Simulation summary

monoclinic Sn$_{2}$Pb$_{3}$MgTe$_{6}$ (C2/m) by hybrid DFT (HSE06) (remark: doubtful) -> electron effective mass 0.20 electron masses
rhombohedral NbSe$_{2}$H (R3m) by PET-MAD-S 1.6+D3(BJ) (machine-learned potential) -> shear modulus (Hill average) 28.90 GPa, Young's modulus (Hill average) 71.42 GPa, elastic constant C11 171.1 GPa, elastic constant C12 26.63 GPa, elastic constant C13 11.38 GPa, elastic constant C33 45.66 GPa
orthorhombic Ni$_{3}$Mo$_{3}$AlTi$_{5}$ (Cmm2) by SG4 (remark: doubtful: the cell and its end members may not have kept one structure) -> energy of mixing from Ti2MoNi and Al2MoNi in the P4/mmm structure 0.241 meV/atom
La4CuIn3 (Pmm2), -0.5% uniaxial strain along [010] by r²SCAN+D3(BJ) -> volume 30.4 Å³ per atom